Simulation summary

## polar orthorhombic (Pca21) ZrO2 with Ge on 9.38% of the cation sites, stress-free, one quasi-random Zr29Ge3O64 cell
r2SCAN+rVV10 results
remark: not checked against measurements; the polar phase is strongly distorted
mean optical permittivity: 4.96

## dissociative electron capture by gaseous C2H2 to give C2H + H⁻, parent molecule: acetylene
CCSD(T)//ωB97X-D3(BJ) results
remark: not checked against measurements
thermochemical threshold energy at 0 K: 4.97 eV

## 2H-MoSe2 (P63/mmc) with Nb on 12.5% of the Mo sites (2.0×10²¹ cm⁻³), bulk layered crystal, periodic array of neutral dopants, at the undoped r2SCAN+rVV10 lattice, site symmetry -6m2
r2SCAN+rVV10 results
remark: not checked against measurements; the moment in the relaxation may come from a coarse k-mesh
magnetic moment per dopant: 0.35 μB

## gaseous SnH2(NCMe), name: (acetonitrile)dihydridotin
ωB97X-D3(BJ) results
zero-point energy: 1.601 eV

## surface reaction CpH(ads) → Cp(ads) + H(ads) on HfN(100) with Hf/N termination
RPBE//rev-vdW-DF2 results
remark: the program warned about an electronic state
activation barrier from the adsorbed reactant: 0.85 eV
energy of the transition state relative to the gas-phase reactant: 0.22 eV

## gas-phase dissociative ionization e⁻ + Si(OEt) → Si⁺ + OEt + 2 e⁻
PBE0-D3(BJ)//ωB97X-D3(BJ) results
remark: not checked against measurements; a structure keeps a stray imaginary mode
thermochemical threshold energy at 0 K: 12.56 eV

## hydroxylated m-ZrO2(-111) with 4.5 bridging OH/nm², HfCl4 adsorbed on a full inhibitor layer of butylphosphonic acid (bound by BuPO3H2 + OH* → PC4H10O3* + H2O; 4.5 per nm²), 1.33 nm² supercell, gas pressure 10 Pa
transition-state theory on HSE06-D3(BJ)//r2SCAN+rVV10 results
remark: not checked against measurements; the reference layer relaxed to a lower form; with estimated vibrations
log10 of the equilibrium fractional coverage by the intact molecule, ignoring reactions (250 °C): -0.1

## bare RuAl (110) substrate, surface Al atom (bonded to 6 Ru and 4 Al, and to Cl of the adsorbate; level with the adsorbate-free surface's top heavy atom) beside reacted SiH2Cl2 (split into ClSi (on Ru), 2 × H (on Ru) and Cl (on Al and Ru)), adsorption density 1.00 nm⁻²
r2SCAN on r2SCAN+rVV10 geometries results
remark: other products may be lower
Bader charge of Al (ground state): 1.99 e
Bader charge of Al (with the core hole, counting its charge): 0.61 e

## amorphous oxide with a metal composition of In:Ga:Zn = 2:1:1, Zn atom (bonded to 4 O; 3.92 Å from the defect) at an O vacancy holding one H (charge +1; as H on metal; the missing O was bonded to 3 In and 1 Zn; nearest metals In at 1.9 Å, In at 2.5 Å, Zn at 2.6 Å, In at 2.7 Å and In at 3.3 Å)
HSE06 on r2SCAN geometries results
remark: such values missed their lab check; a learned potential made the glass; includes a lasting rearrangement of the glass
quadrupole coupling C_Q of ⁶⁷Zn: 25.3 MHz

## the gas-phase dissociative ionization e⁻ + CHFBrI → CHFBr + I⁺ + 2 e⁻
PBE0-D3(BJ)//ωB97X-D3(BJ) results
thermochemical threshold energy at 0 K: 12.41 eV

## the reaction MoCp(CO)2* → MoCp(CO)* + CO* on Mo(321)
harmonic transition-state theory on optB88-vdW//rev-vdW-DF2 results
remark: the same calculation in rev-vdW-DF2 missed its lab check on barriers; the saddle has no imaginary mode on a rigid slab
log10 of the forward rate constant in s⁻¹ (200 °C): 10.4
log10 of the forward rate constant in s⁻¹ (300 °C): 10.8
log10 of the forward rate constant in s⁻¹ (400 °C): 11.1
log10 of the backward rate constant in s⁻¹ (300 °C, per site at unit coverages): 7.1

## cubic Sc3SnC (space group Pm-3m, No. 221), r2SCAN-relaxed structure
PBEsol + Boltzmann transport with a constant mean free path results
remark: the same calculation in r2SCAN missed its lab check
ordinary weak-field Hall coefficient at 295 K (negative if electron-like): -4.18 ×10⁻¹⁰ m³/C

## hydroxylated α-Al2O3(0001) surface with 15.3 bridging OH groups per nm², ordered monolayer of the silanetriol C8H20O3Si (O-H* + R-Si(OH)3 → O-Si(OH)2R* + H2O, R = octyl), surface density 3.41 molecules per nm², 2 in each cell
rev-vdW-DF2 results
remark: not checked against measurements; the silanes aren't cross-linked
reaction energy per molecule (from the uncoated surface and the gas, negative if favourable): -0.98 eV
reaction energy per area (from the uncoated surface and the gas, negative if favourable): -3.3 eV/nm²

## Si(100)-(2×1) slab with one OH at the same end of every dimer in a row and one H at the opposite end, C atom (bonded to 3 H and Al; one of 2 alike) of intact adsorbed AlHMe2, adsorption density 0.85 nm⁻²
r2SCAN ΔSCF on r2SCAN+rVV10 geometries results
remark: its lab check passed, but had no case like this
core-level C 1s binding energy (from the vacuum level of the adsorbate-free surface, calibrated to one measured line): 287.32 eV

## aqueous [Ta(NH2O)(OH)4(H2O)], pentagonal bipyramidal, singlet, ligand bound by 1 O on N and 1 amine N; ligand, in any protonation state: hydroxylamine
ωB97M-V/SMD//B3LYP-D4 with 12 explicit outer waters results
total intrinsic atomic orbital charge on the outer waters: -0.03 e

## hexagonal La2O3, point defect Ta_La
DD-RSH-CAM results
remark: spin-orbit coupling matters here, and is left out; less sure for a partly filled d or f shell; r2SCAN misplaces the host's 4f levels; a charge may not be stable; the host's gap may be too wide
transition level above valence band (-2/-3): 5.46 eV
transition level below conduction band (-2/-3): 0.82 eV
transition level above valence band (-3/-4): 5.57 eV
transition level below conduction band (-3/-4): 0.71 eV